Calculated properties

According to PBEsol, ordered InBr0.25Cl0.25I0.5 in Cm, #8 (under 1.5 GPa) has a largest In–ligand distance in the first coordination shell of 3.642 Å and a ΔV/V of -5.865 %.
At the PBEsol level, GaInO3 in Cm, #8 ((001) plane strained biaxially by +3.6%) shows a largest In–ligand distance in the first coordination shell of 2.242 Å and a relative change in the (001) interplanar spacing of -1.871 %.
According to PBEsol, In4P3As in Cm (-0.5% biaxial strain in the (010) plane) has a largest In–ligand distance in the first coordination shell of 2.618 Å and a relative change in the (010) interplanar spacing of 0.362 %.
At the PBEsol level, In2GaBi3 in C222 (+1.6% biaxial strain in the (100) plane) shows a largest In–ligand distance in the first coordination shell of 3.879 Å and a relative change in the (100) interplanar spacing of -1.186 %.
At the r2SCAN level, AsBInSb in Pmm2, #25 (under 1.5 GPa) shows a largest In–ligand distance in the first coordination shell of 2.898 Å and a ΔV/V of -2.179 %.
According to PBE, AuInS3 in C2/c, #15 ((100) plane strained biaxially by -1.2%) has a largest In–ligand distance in the first coordination shell of 2.961 Å and a relative change in the (100) interplanar spacing of 1.055 %.
At the PBEsol level, ordered In0.8Ga0.2P in Imm2, #44 (uniaxial strain ∥ [001]: +1.5%) shows a largest In–ligand distance in the first coordination shell of 2.556 Å and a mean transverse strain ε_trans of -0.514 %.
At the r2SCAN level, ordered In0.5Ga0.5Te0.5Se0.5 in Ima2, #46 (uniaxial strain ∥ [100]: +1%) shows a largest In–ligand distance in the first coordination shell of 3.599 Å and a mean transverse strain ε_trans of -0.266 %.
At the PBE level, In4GaSb5 in Cm (-1.2% biaxial strain in the (001) plane) shows a largest In–ligand distance in the first coordination shell of 2.869 Å and a relative change in the (001) interplanar spacing of 1.016 %.
At the r2SCAN level, As2In3Sb in P1, #1 ((010) plane strained biaxially by +2.25%) shows a largest In–ligand distance in the first coordination shell of 2.864 Å and a relative change in the (010) interplanar spacing of -1.387 %.
According to r2SCAN, In5Ga3P3Sb5 in Pm (+1.2% biaxial strain in the (100) plane) has a largest In–ligand distance in the first coordination shell of 2.843 Å and a relative change in the (100) interplanar spacing of -1.065 %.
At the PBE level, AlIn3NSb3 in Pmm2, #25 ((001) plane strained biaxially by +0.5%) shows a largest In–ligand distance in the first coordination shell of 2.830 Å and a relative change in the (001) interplanar spacing of -0.615 %.
According to PBE, ordered In0.4Ga0.6P0.8As0.2 in Imm2, #44 ((010) plane strained biaxially by +1.6%) has a largest In–ligand distance in the first coordination shell of 2.582 Å and a relative change in the (010) interplanar spacing of -0.836 %.
According to PBEsol, ordered In0.5Ga0.5P in Cm, #8 ((001) plane strained biaxially by +1%) has a largest In–ligand distance in the first coordination shell of 2.571 Å and a relative change in the (001) interplanar spacing of -0.814 %.
According to PBEsol, AsB2In2P3 in Pmm2, #25 ((100) plane strained biaxially by +1.5%) has a largest In–ligand distance in the first coordination shell of 2.596 Å and a relative change in the (100) interplanar spacing of -1.665 %.
At the PBE level, ordered In0.5Ga0.5N in Cm, #8 (uniaxial strain ∥ [100]: -1.5%) shows a largest In–ligand distance in the first coordination shell of 2.202 Å and a mean transverse strain ε_trans of 0.406 %.